DFT results

Calculations on CdSnP2 [P-4m2] with rSCAN yield an electron effective mass of 0.04 m_e. Experiment gives CdSnP2 (chalcopyrite, I-42d) an electron mass of 0.036 m_e (300 K).

With HSE03, we obtain for barium tetragermanate (BaGe₄O₉) [P321] (-0.8% (112̄0) biaxial strain) a computed smallest direct gap of 4.975 eV.

With GGA-PBEsol, we obtain for the magnesium scandium molybdenum oxide Mg₂ScMoO₆ [C2/m] a mean distance from the Mg site to its 5 nearest neighbours of 2.115 Å.

Calculations on UPb2 [Cmmm] with GGA-PBEsol yield a volume of 26.3 Å³/atom.